Formula  Space group  System  Theory  Remark  Result
(112̄0) ZnCo₃ surface  R3̄m  7.5-Å-thick slab  r2SCAN  -  surface energy 2.13 J/m²
Al₂PdZr₂  P4/mbm  -  SevenNet-l3i5 (machine-learned potential)  without LO-TO splitting  highest zone-center phonon 382 cm⁻¹
2H-CuScO₂  -  vanadium dopant on a Cu site, doped with 25% vanadium  LDA  doubtful: the moment doesn't fit the electron count, so bands are partly filled on this k-mesh  calculated gap between filled and empty levels 0.000 eV
Mo₂Ta₃  P4/mmm  -  PBEsol  -  density of states within about 0.4 eV of the Fermi level 0.880 states/eV per atom
ZrTiNi4  Cmmm  -  PET-OMat-S (machine-learned potential)  -  energy of mixing from TiNi2 and ZrNi2 in the I4/mmm structure 21.44 meV/atom
SnRb₂As₂  Ibam  point defect Te_As, 1/12 substitution  HSE06  -  lattice constant a 7.578 Å; lattice constant b 14.19 Å; lattice constant c 7.046 Å; mean distance from the doped site to its 2 nearest neighbours 3.056 Å; change in volume per atom 2.079 %
MgLaRhGe2  I-4m2  (100) surface, 12.5 Å film  HSE06  -  work function 3.57 eV
Nb3Zn  Pm-3n  neutral Nb vacancy, 32-atom cell  SOGGA  -  density of states within about 0.4 eV of the Fermi level 1.159 states/eV per atom
ordered Sn₀.₄Ge₀.₆Se₀.₂Te₀.₈  Imm2  -  HSE06  -  calculated smallest direct gap 0.456 eV
(0001) Pt₃U surface  P6₃/mmc  9.9-Å-thick slab  PBEsol+SOC  doubtful  magnetic moment 0.25 μB per atom
ordered Sc₀.₄In₀.₂Al₀.₄N  I4mm  point defect Zr_Sc (site 2 of 2), 1/10 substitution  PBEsol  doubtful  net spin moment of the cell 0.329 μB; largest spin moment on one atom 0.051 μB
Pb₂AgLiTe₂F₂  P4̄m2  -  vdW-DF-cx  doubtful: it includes the strain energy of another functional's geometry  energy of mixing from AgPbTeF and LiPbTeF in the P4/nmm structure -0.501 meV/atom
SnInBaH  P3m1  point defect Ge_In, 1/9 substitution  PET-OMat-S (machine-learned potential)  -  substitution energy 0.43 eV
ordered InTe₀.₃₇₅Se₀.₅S₀.₁₂₅  P3m1  point defect Br_Se (site 3 of 4), 1/12 substitution  r²SCAN+D3(BJ)-ATM  doubtful: the moment doesn't fit the electron count, so bands are partly filled on this k-mesh  net spin moment of the cell 0.627 μB; largest spin moment on one atom 0.037 μB
MoTa₃C₂  P3m1  point defect Mo_Ta⁰ (site 1 of 3), supercell size: 24 atoms, reference: pure elements  SevenNet-0 (machine-learned potential)  -  formation energy 0.60 eV
TaHfCN  P3m1  point defect O_C, 1/9 substitution  PBEsol  -  density of states within about 0.4 eV of the Fermi level 0.253 states/eV per atom